r2SCAN + a Boltzmann size-effect model run on Ru2B3 (space group P63/mmc, no. 194), (11-20) top surface, current along [1-100], single crystal with fully diffuse surfaces (remark: not checked against measurements; its bulk resistivity comes from a calculation that missed its lab check) finished: thin-film resistivity at 295 K (5 nm thick) = 24.7 μΩ cm, thin-film resistivity at 295 K (10 nm thick) = 14.4 μΩ cm, thin-film resistivity at 295 K (20 nm thick) = 9.13 μΩ cm
r2SCAN + a Boltzmann size-effect model run on B2 PdCu, (001) top surface, current along [100], single crystal with fully diffuse surfaces (remark: not checked against measurements; its bulk resistivity comes from a calculation that missed its lab check) finished: thin-film resistivity at 295 K (5 nm thick) = 20.1 μΩ cm, thin-film resistivity at 295 K (10 nm thick) = 12.4 μΩ cm, thin-film resistivity at 295 K (20 nm thick) = 8.08 μΩ cm
r2SCAN + a Boltzmann size-effect model run on LaPd (space group Cmcm), (100) top surface, current along [001], single crystal with fully diffuse surfaces (remark: not checked against measurements; its bulk resistivity comes from a calculation that missed its lab check) finished: thin-film resistivity at 295 K (5 nm thick) = 22.6 μΩ cm, thin-film resistivity at 295 K (10 nm thick) = 20.0 μΩ cm, thin-film resistivity at 295 K (20 nm thick) = 18.6 μΩ cm
r2SCAN + a Boltzmann size-effect model run on Ru2NbAl (space group Fm-3m, no. 225), (110) top surface, current along [1-10], single crystal with fully diffuse surfaces (remark: not checked against measurements; its bulk resistivity comes from a calculation that missed its lab check; it has a gap in HSE06, so may be no metal) finished: thin-film resistivity at 295 K (5 nm thick) = 283 μΩ cm, thin-film resistivity at 295 K (10 nm thick) = 180 μΩ cm, thin-film resistivity at 295 K (20 nm thick) = 120 μΩ cm
RPBE + a Boltzmann size-effect model run on tetragonal WSi2 (space group I4/mmm), averaged over orientations, single crystal with fully diffuse surfaces (remark: not checked against measurements; its bulk resistivity comes from a calculation that missed its lab check) finished: thin-film resistivity at 295 K (5 nm thick) = 56.6 μΩ cm, thin-film resistivity at 295 K (10 nm thick) = 36.4 μΩ cm, thin-film resistivity at 295 K (20 nm thick) = 25.1 μΩ cm, thin-film resistivity at 295 K (50 nm thick) = 17.5 μΩ cm
r2SCAN + a Boltzmann size-effect model run on CrB-type NbB (space group Cmcm, no. 63), (011) top surface, current in that plane and perpendicular to [100], single crystal with fully diffuse surfaces (remark: not checked against measurements; its bulk resistivity comes from a calculation that missed its lab check) finished: thin-film resistivity at 295 K (5 nm thick) = 21.2 μΩ cm, thin-film resistivity at 295 K (10 nm thick) = 15.2 μΩ cm, thin-film resistivity at 295 K (20 nm thick) = 11.9 μΩ cm
r2SCAN + a Boltzmann size-effect model run on W2CoB2 (space group Immm, no. 71), (101) top surface, current along [11-1], single crystal with fully diffuse surfaces (remark: not checked against measurements; its bulk resistivity comes from a calculation that missed its lab check) finished: thin-film resistivity at 295 K (5 nm thick) = 33.6 μΩ cm, thin-film resistivity at 295 K (10 nm thick) = 27.2 μΩ cm, thin-film resistivity at 295 K (20 nm thick) = 24.0 μΩ cm
r2SCAN + a Boltzmann size-effect model run on L12 ZrRh3 (space group Pm-3m, no. 221), (111) top surface, current along [10-1], single crystal with fully diffuse surfaces (remark: not checked against measurements; its bulk resistivity comes from a calculation that missed its lab check) finished: thin-film resistivity at 295 K (5 nm thick) = 20.2 μΩ cm, thin-film resistivity at 295 K (10 nm thick) = 16.0 μΩ cm, thin-film resistivity at 295 K (20 nm thick) = 13.8 μΩ cm
r2SCAN + a Boltzmann size-effect model run on CaRh2Ge2 (space group I4/mmm, no. 139), (101) top surface, current in that plane and perpendicular to [010], single crystal with fully diffuse surfaces (remark: not checked against measurements; its bulk resistivity comes from a calculation that missed its lab check) finished: thin-film resistivity at 295 K (5 nm thick) = 24.1 μΩ cm, thin-film resistivity at 295 K (10 nm thick) = 17.0 μΩ cm, thin-film resistivity at 295 K (20 nm thick) = 13.3 μΩ cm
PBEsol + a Boltzmann size-effect model run on CaCu2Si2 (space group I4/mmm, no. 139), averaged over orientations, single crystal with fully diffuse surfaces (remark: not checked against measurements; its bulk resistivity comes from a calculation that missed its lab check) finished: thin-film resistivity at 295 K (5 nm thick) = 19.7 μΩ cm, thin-film resistivity at 295 K (10 nm thick) = 14.3 μΩ cm, thin-film resistivity at 295 K (20 nm thick) = 11.3 μΩ cm, thin-film resistivity at 295 K (50 nm thick) = 9.51 μΩ cm
r2SCAN + a Boltzmann size-effect model run on YAu2Si2 (space group I4/mmm, no. 139), (101) top surface, current in that plane and perpendicular to [010], single crystal with fully diffuse surfaces (remark: not checked against measurements; its bulk resistivity comes from a calculation that missed its lab check) finished: thin-film resistivity at 295 K (5 nm thick) = 32.4 μΩ cm, thin-film resistivity at 295 K (10 nm thick) = 25.3 μΩ cm, thin-film resistivity at 295 K (20 nm thick) = 21.5 μΩ cm
r2SCAN + a Boltzmann size-effect model run on NiAs-type IrSn, (10-10) top surface, current in that plane and perpendicular to [-12-10], single crystal with fully diffuse surfaces (remark: not checked against measurements; its bulk resistivity comes from a calculation that missed its lab check) finished: thin-film resistivity at 295 K (5 nm thick) = 34.3 μΩ cm, thin-film resistivity at 295 K (10 nm thick) = 25.7 μΩ cm, thin-film resistivity at 295 K (20 nm thick) = 20.7 μΩ cm
r2SCAN + a Boltzmann size-effect model run on Nb (space group Im-3m), (110) top surface, current in that plane and perpendicular to [1-11], single crystal with fully diffuse surfaces (remark: the phonons aren't converged) finished: thin-film resistivity at 295 K (5 nm thick) = 23.5 μΩ cm, thin-film resistivity at 295 K (10 nm thick) = 21.5 μΩ cm, thin-film resistivity at 295 K (20 nm thick) = 20.5 μΩ cm
RPBE + a Boltzmann size-effect model run on NiCuSb2 (space group P-3m1, no. 164), averaged over orientations, single crystal with fully diffuse surfaces (remark: not checked against measurements; its bulk resistivity comes from a calculation that missed its lab check) finished: thin-film resistivity at 295 K (5 nm thick) = 23.8 μΩ cm, thin-film resistivity at 295 K (10 nm thick) = 17.9 μΩ cm, thin-film resistivity at 295 K (20 nm thick) = 14.7 μΩ cm, thin-film resistivity at 295 K (50 nm thick) = 12.7 μΩ cm
r2SCAN + a Boltzmann size-effect model run on CaNiN (space group P42/mmc, no. 131), (100) top surface, current in that plane and perpendicular to [010], single crystal with fully diffuse surfaces (remark: not checked against measurements; its bulk resistivity comes from a calculation that missed its lab check) finished: thin-film resistivity at 295 K (5 nm thick) = 475 μΩ cm, thin-film resistivity at 295 K (10 nm thick) = 314 μΩ cm, thin-film resistivity at 295 K (20 nm thick) = 222 μΩ cm
r2SCAN + a Boltzmann size-effect model run on C40 TaSi2 (space group P6222, no. 180), (11-20) top surface, current along [0001], single crystal with fully diffuse surfaces (remark: not checked against measurements; its bulk resistivity comes from a calculation that missed its lab check) finished: thin-film resistivity at 295 K (5 nm thick) = 30.7 μΩ cm, thin-film resistivity at 295 K (10 nm thick) = 25.4 μΩ cm, thin-film resistivity at 295 K (20 nm thick) = 22.9 μΩ cm
r2SCAN + a Boltzmann size-effect model run on epsilon1-Cu3Ge, (100) top surface, current in that plane and perpendicular to [001], single crystal with fully diffuse surfaces, with the a axis shorter than b (remark: not checked against measurements; its bulk resistivity comes from a calculation that missed its lab check) finished: thin-film resistivity at 295 K (5 nm thick) = 15.0 μΩ cm, thin-film resistivity at 295 K (10 nm thick) = 11.6 μΩ cm, thin-film resistivity at 295 K (20 nm thick) = 9.61 μΩ cm
PBEsol + a Boltzmann size-effect model run on L12 VIr3, averaged over orientations, single crystal with fully diffuse surfaces (remark: not checked against measurements; its bulk resistivity comes from a calculation that missed its lab check) finished: thin-film resistivity at 295 K (5 nm thick) = 21.1 μΩ cm, thin-film resistivity at 295 K (10 nm thick) = 16.2 μΩ cm, thin-film resistivity at 295 K (20 nm thick) = 13.6 μΩ cm, thin-film resistivity at 295 K (50 nm thick) = 12.0 μΩ cm
r2SCAN + a Boltzmann size-effect model run on Pd5AgP (space group P4/mmm), (110) top surface, current in that plane and perpendicular to [1-10], single crystal with fully diffuse surfaces (remark: not checked against measurements; its bulk resistivity comes from a calculation that missed its lab check) finished: thin-film resistivity at 295 K (5 nm thick) = 25.2 μΩ cm, thin-film resistivity at 295 K (10 nm thick) = 18.2 μΩ cm, thin-film resistivity at 295 K (20 nm thick) = 14.3 μΩ cm
r2SCAN + a Boltzmann size-effect model run on TiNi2Cu (space group Pmmn, no. 59), (111) top surface, current along [10-1], single crystal with fully diffuse surfaces, with the a axis shorter than b (remark: not checked against measurements; its bulk resistivity comes from a calculation that missed its lab check) finished: thin-film resistivity at 295 K (5 nm thick) = 35.5 μΩ cm, thin-film resistivity at 295 K (10 nm thick) = 27.7 μΩ cm, thin-film resistivity at 295 K (20 nm thick) = 23.5 μΩ cm
r2SCAN + a Boltzmann size-effect model run on A15 Mo3Al (space group Pm-3n, no. 223), (110) top surface, current in that plane and perpendicular to [001], single crystal with fully diffuse surfaces (remark: not checked against measurements; its bulk resistivity comes from a calculation that missed its lab check) finished: thin-film resistivity at 295 K (5 nm thick) = 27.4 μΩ cm, thin-film resistivity at 295 K (10 nm thick) = 24.4 μΩ cm, thin-film resistivity at 295 K (20 nm thick) = 22.8 μΩ cm
r2SCAN + a Boltzmann size-effect model run on rock-salt NbC, (111) top surface, current along [10-1], single crystal with fully diffuse surfaces (remark: not checked against measurements; its bulk resistivity comes from a calculation that missed its lab check) finished: thin-film resistivity at 295 K (5 nm thick) = 32.7 μΩ cm, thin-film resistivity at 295 K (10 nm thick) = 28.3 μΩ cm, thin-film resistivity at 295 K (20 nm thick) = 26.3 μΩ cm
RPBE + a Boltzmann size-effect model run on ScCo2Si2 (space group I4/mmm), averaged over orientations, single crystal with fully diffuse surfaces (remark: not checked against measurements; its bulk resistivity comes from a calculation that missed its lab check) finished: thin-film resistivity at 295 K (5 nm thick) = 35.4 μΩ cm, thin-film resistivity at 295 K (10 nm thick) = 27.6 μΩ cm, thin-film resistivity at 295 K (20 nm thick) = 23.5 μΩ cm, thin-film resistivity at 295 K (50 nm thick) = 21.1 μΩ cm
r2SCAN + a Boltzmann size-effect model run on Ca2Pd3Ge (space group R-3m, no. 166), (10-11) top surface, current in that plane and perpendicular to [01-1-1], single crystal with fully diffuse surfaces (remark: not checked against measurements; its bulk resistivity comes from a calculation that missed its lab check) finished: thin-film resistivity at 295 K (5 nm thick) = 33.9 μΩ cm, thin-film resistivity at 295 K (10 nm thick) = 25.1 μΩ cm, thin-film resistivity at 295 K (20 nm thick) = 20.3 μΩ cm
r2SCAN + a Boltzmann size-effect model run on Au2InGa2 (space group P63/mmc, no. 194), averaged over orientations, single crystal with fully diffuse surfaces (remark: not checked against measurements; its bulk resistivity comes from a calculation that missed its lab check) finished: thin-film resistivity at 295 K (5 nm thick) = 26.7 μΩ cm, thin-film resistivity at 295 K (10 nm thick) = 20.2 μΩ cm, thin-film resistivity at 295 K (20 nm thick) = 16.6 μΩ cm, thin-film resistivity at 295 K (50 nm thick) = 14.5 μΩ cm
r2SCAN + a Boltzmann size-effect model run on CaCu5-type SrCu5 (space group P6/mmm, no. 191), (10-10) top surface, current in that plane and perpendicular to [0001], single crystal with fully diffuse surfaces (remark: not checked against measurements; its bulk resistivity comes from a calculation that missed its lab check) finished: thin-film resistivity at 295 K (5 nm thick) = 22.4 μΩ cm, thin-film resistivity at 295 K (10 nm thick) = 18.6 μΩ cm, thin-film resistivity at 295 K (20 nm thick) = 16.3 μΩ cm
r2SCAN + a Boltzmann size-effect model run on D019 MoRh3, (10-11) top surface, current along [-12-10], single crystal with fully diffuse surfaces (remark: not checked against measurements; its bulk resistivity comes from a calculation that missed its lab check) finished: thin-film resistivity at 295 K (5 nm thick) = 30.2 μΩ cm, thin-film resistivity at 295 K (10 nm thick) = 25.0 μΩ cm, thin-film resistivity at 295 K (20 nm thick) = 22.3 μΩ cm
PBEsol + a Boltzmann size-effect model run on YCo2B2 (space group I4/mmm, no. 139), averaged over orientations, single crystal with fully diffuse surfaces (remark: not checked against measurements; its bulk resistivity comes from a calculation that missed its lab check) finished: thin-film resistivity at 295 K (5 nm thick) = 26.7 μΩ cm, thin-film resistivity at 295 K (10 nm thick) = 19.6 μΩ cm, thin-film resistivity at 295 K (20 nm thick) = 15.7 μΩ cm, thin-film resistivity at 295 K (50 nm thick) = 13.4 μΩ cm
r2SCAN + a Boltzmann size-effect model run on Ni3Sb (space group Pmmn, no. 59), (011) top surface, current in that plane and perpendicular to [100], single crystal with fully diffuse surfaces, with the a axis shorter than b (remark: not checked against measurements; its bulk resistivity comes from a calculation that missed its lab check) finished: thin-film resistivity at 295 K (5 nm thick) = 22.4 μΩ cm, thin-film resistivity at 295 K (10 nm thick) = 18.0 μΩ cm, thin-film resistivity at 295 K (20 nm thick) = 15.7 μΩ cm
r2SCAN + a Boltzmann size-effect model run on tetragonal YC2 (space group I4/mmm, no. 139), (111) top surface, current in that plane and perpendicular to [1-10], single crystal with fully diffuse surfaces (remark: not checked against measurements; its bulk resistivity comes from a calculation that missed its lab check) finished: thin-film resistivity at 295 K (5 nm thick) = 19.0 μΩ cm, thin-film resistivity at 295 K (10 nm thick) = 15.2 μΩ cm, thin-film resistivity at 295 K (20 nm thick) = 13.1 μΩ cm
RPBE + a Boltzmann size-effect model run on Zr3Al (space group Pm-3m), averaged over orientations, single crystal with fully diffuse surfaces (remark: not checked against measurements; its bulk resistivity comes from a calculation that missed its lab check) finished: thin-film resistivity at 295 K (5 nm thick) = 49.1 μΩ cm, thin-film resistivity at 295 K (10 nm thick) = 41.6 μΩ cm, thin-film resistivity at 295 K (20 nm thick) = 37.9 μΩ cm, thin-film resistivity at 295 K (50 nm thick) = 35.9 μΩ cm
r2SCAN + a Boltzmann size-effect model run on beta1-Cu3Al, (110) top surface, current in that plane and perpendicular to [1-10], single crystal with fully diffuse surfaces (remark: not checked against measurements; its bulk resistivity comes from a calculation that missed its lab check; the phonons aren't converged; the lattice has imaginary phonons at 295 K in one or more functionals) finished: thin-film resistivity at 295 K (5 nm thick) = 8.54 μΩ cm, thin-film resistivity at 295 K (10 nm thick) = 6.74 μΩ cm, thin-film resistivity at 295 K (20 nm thick) = 5.62 μΩ cm